{"compound": "Pb3Sn2S4Se", "space_group": "Cm", "method": "r²SCAN", "electron effective mass [electron masses]": 0.13}
{"compound": "ordered Sn₀.₆₂₅Ge₀.₃₇₅O", "space_group": "Imm2", "method": "r2SCAN+rVV10", "electron effective mass [electron masses]": 0.25}
{"compound": "InGa₂AlS₆", "space_group": "R3", "method": "GGA-PBEsol", "electron effective mass [electron masses]": 0.11}
{"compound": "Pb3ZrTi2O9", "space_group": "Pmm2", "system": "+2% biaxial strain in the (010) plane", "method": "vdW-DF-C09", "remark": "doubtful", "electron effective mass [electron masses]": 0.91}
{"compound": "Sn₃GeSi₂N₈", "space_group": "Pm", "method": "GLLB-SC", "electron effective mass [electron masses]": 0.25}
{"compound": "MgZnSe2", "space_group": "Cm", "method": "GLLB-SC", "electron effective mass [electron masses]": 0.19}
{"compound": "γ-P3N5", "space_group": "Imm2", "method": "revTPSS", "electron effective mass [electron masses]": 0.80}
{"compound": "Zr₂TiGeO₈", "space_group": "Cm", "method": "BLYP", "electron effective mass [electron masses]": 1.48}
{"compound": "Pb₂BiTaO₆", "space_group": "Amm2", "method": "DFT-LDA", "electron effective mass [electron masses]": 0.50}
{"compound": "InAl₃PAs₃", "space_group": "Pm", "system": "-1.6% [001] uniaxial strain", "method": "PBE+D4", "electron effective mass [electron masses]": 0.28}
{"compound": "Ge3Si3N8", "space_group": "Pm", "system": "-0.5% biaxial strain in the (100) plane", "method": "DFT-LDA", "remark": "doubtful", "electron effective mass [electron masses]": 0.48}
{"compound": "AlLuTa₂O₈", "space_group": "P2", "method": "r²SCAN", "electron effective mass [electron masses]": 2.45}